Computed values

- gas-phase formation of VO(CH$_3$O)Cl$_2$ and HCl from VOCl$_3$ and CH$_3$OH by protonolysis: transition-state theory with Eckart tunneling on ωB97M-V//ωB97X-D3(BJ) (remark: this method missed its lab check on rates) log10 of the reaction probability per collision (100 °C, high-pressure limit) -10.1, log10 of the reaction probability per collision (200 °C, high-pressure limit) -9.1, log10 of the reaction probability per collision (300 °C, high-pressure limit) -8.3, log10 of the reaction probability per collision (400 °C, high-pressure limit) -7.8
- monoclinic hafnium dioxide in P2$_1$/c, no. 14, complex formed by strontium at the hafnium position and tungsten at the hafnium position, charge -1, spin 1/2, about C1 symmetry, nucleus: Hf with 7 O at 2.03 to 2.24 Å, 3.55 Å from the atom with the most spin: PBEsol on HSE06 geometries net spin on the atom (in its Voronoi cell) 0.001 electrons
- initially clean hexagonal La$_2$O$_3$(0001) slab in which 0.8 O nm⁻² have each been replaced by 2 F, reaction O(surface) + 2 HF(g) → 2 F(surface) + H2O(g), in-plane supercell area: 1.20 nm2: RPBE//r²SCAN+rVV10 (remark: not checked against measurements) mean reaction energy (from zero up to this coverage) -1.89 eV
- F-modified Al(111) (7.3 F nm⁻² added to the bare surface), recoil ejection of AlF from the surface, single 9.413 eV recoil event, entire AlF fragment knocked perpendicularly away from the surface, initially held by 3 Al–F bonds with its Al atom 1.58 Å lower than the highest atom, lateral cell area 0.83 nm², 0 K: r²SCAN molecular dynamics force pulling the AlF back (at 8.52 fs) 5.98 eV/Å, force pulling the AlF back (at 19.58 fs) 5.18 eV/Å, force pulling the AlF back (at 32.18 fs) 3.82 eV/Å, force pulling the AlF back (at 53.89 fs) -0.07 eV/Å, force pulling the AlF back (at 78.13 fs) 0.69 eV/Å, force pulling the AlF back (at 104.22 fs) -0.03 eV/Å
- amorphous SiO2 with 4.1 OH per nm², reaction O-H* + O-B(OEt)2* → (O)2B(OEt)* + EtOH (later ligand exchange; following O-H* + B(OEt)3 → O-B(OEt)2* + EtOH; the grafted B is bonded to one O of the surface), 1.45 nm² cell: r²SCAN+rVV10 (remark: one patch of a glass that a learned potential made) highest occupied level of the slab (after the step, with any gaseous product gone, relative to vacuum) -7.94 eV, lowest unoccupied level of the slab (after the step, with any gaseous product gone, relative to vacuum) -1.66 eV, change in the cell's outward dipole (after the step, with any gaseous product gone, from the surface before the step) -0.03 e Å
- the aqueous cleavage of the Si-F bond of Si(OH)3-F by water, 4 further explicit waters, in pure water, associative path: ωB97M-V/SMD//B3LYP-D4 (remark: this method missed its lab check) gas-phase electronic part of the Gibbs energy barrier at 25 °C 5.2 kJ/mol, continuum solvation part of the Gibbs energy barrier at 25 °C -0.9 kJ/mol, zero-point part of the Gibbs energy barrier at 25 °C 13.7 kJ/mol, thermal enthalpy part of the Gibbs energy barrier at 25 °C -7.1 kJ/mol, entropic (-TΔS) part of the Gibbs energy barrier at 25 °C 62.7 kJ/mol
- amorphous 1:4:1 indium-gallium-zinc oxide, O atom (bonded to 2 In and 1 Ga; to 1 In and 2 Ga without the defect; 2.34 Å from the defect) at an O vacancy (charge +2; the missing O was bonded to 2 In and 1 Ga; nearest metals In at 2.3 Å, Ga at 2.7 Å, In at 2.8 Å, Ga at 3.1 Å and Ga at 3.3 Å): HSE06 on r²SCAN geometries (remark: such values missed their lab check; a learned potential made the glass) quadrupole coupling C_Q of ¹⁷O 4.20 MHz
- pristine C54 TiSi$_2$(001), surface Si atom (bonded to 4 Ti and 2 Si, and to Si of the adsorbate; level with the adsorbate-free surface's top heavy atom; one of 2 alike) beside intact adsorbed SiCl2, surface coverage 0.64 nm⁻²: r²SCAN on r²SCAN+rVV10 geometries (remark: the thin slab distorts; the surface is metastable, as it has a lower form; at best metastable, as a reacted form is lower) Bader charge of Si (ground state) -0.29 e, Bader charge of Si (with the core hole, counting its charge) -1.33 e
- gaseous C2F5CH2OH, name: 2,2,3,3,3-pentafluoro-1-propanol: binary-encounter-Bethe (BEB) theory on G0W0 levels//ωB97X-D3(BJ) (remark: not checked against measurements) electron energy at the peak of the ionization cross section 110 eV
- interstitial O near the interface of SiO2 on GaN(1-100), 0.7 Å into the amorphous SiO2 from interface 1, bonded to 2 Ga + 1 Si at charge +2, bonded to 1 Ga + 1 Si at charge -2: r2SCAN (remark: one site in one model; the same calculation in HSE06 missed its lab check) effective correlation energy U (charge -1) 0.30 eV
- OH-covered wurtzite ZnO(0001) with 5.6 bridging OH groups per nm², reaction O-H* + InMe2(dmp) → O-InMe(dmp)* + CH4 (first ligand exchange; dmp = 3-dimethylaminopropyl), 1.08 nm² simulation cell: transition-state theory on HSE06-D3(BJ)//r²SCAN+rVV10 (remark: r2SCAN+rVV10 missed its lab check on barriers; the polar slab has an unscreened field) log10 of the rate constant of crossing the barrier in s⁻¹ (from an intermediate, 100 °C) 0.3, log10 of the rate constant of crossing the barrier in s⁻¹ (from an intermediate, 200 °C) 2.9, log10 of the rate constant of crossing the barrier in s⁻¹ (from an intermediate, 300 °C) 4.7, log10 of the rate constant of crossing the barrier in s⁻¹ (from an intermediate, 400 °C) 5.9
- parallel-plate capacitor of wurtzite-type Al$_{0.67}$Sc$_{0.33}$N(0001) with both Pt(111) plates grounded, 8 cation planes thick, ordered alloy with zigzag chains of the rarer cation, fcc Pt strained to fit the film, abrupt single-domain model, polarized from bottom to top, with one added H atom in the bottom electrode, one per 55 Å², neutral cell: spin-polarized r²SCAN+rVV10 on geometries relaxed without spin (remark: not checked against measurements) formation energy of the added H (relative to H2 at 0 K, uncorrected) 0.26 eV
- Ge(100)-(2×1), with one OH and one H on each dimer, and every OH on the same side of the row, C atom (in C2H5Zn; bonded to 2 H, C and Zn) of reacted ZnEt2 (split into C2H6OZn (with OH from the slab, on O) and C2H5 (on Ge)), coverage 0.78 per nm²: PBEsol ΔSCF on r²SCAN+rVV10 geometries (remark: not checked against measurements; other products may be lower) core-level C 1s binding-energy shift (relative to C bonded to 2 H, C and Zn in gaseous ZnEt2) -1.12 eV
- a-In-Ga-O (cation ratio In:Ga = 1:2), O atom (bonded to 3 In and 1 Ga; 3.26 Å from the defect) at an O vacancy holding two H (charge +2; as one H on metal and a hydroxyl; the missing O was bonded to 2 In and 1 Ga; nearest metals Ga at 1.9 Å, In at 2.3 Å, In at 2.4 Å, In at 3.4 Å and Ga at 3.5 Å): LAK on r²SCAN geometries (remark: such values missed their lab check; a learned potential made the glass; includes a lasting rearrangement of the glass) quadrupole coupling C_Q of ¹⁷O 2.59 MHz
- gas-phase ligand exchange WH2Cp2 + Al(C2H5)3 → WH(C2H5)Cp2 + AlH(C2H5)2: ωB97M-V//ωB97X-D3(BJ) Eckart tunneling factor at the highest transition state (100 °C) 1.2, Eckart tunneling factor at the highest transition state (200 °C) 1.1, Eckart tunneling factor at the highest transition state (300 °C) 1.1, Eckart tunneling factor at the highest transition state (400 °C) 1.1
- 2.0 HBr nm⁻² on initially bare Si(111) with the (2×2) adatom–rest-atom reconstruction, reaction HBr(g) → HBr(surface, split or whole), in-plane supercell area: 1.53 nm2: rev-vdW-DF2//r²SCAN+rVV10 (remark: r2SCAN+rVV10 missed its lab check on metals; a rebuilt layer, which a real surface needn't reach) mean reaction energy (from zero up to this coverage) -2.70 eV, mean reaction energy (from 0.7 per nm² up to this coverage) -2.64 eV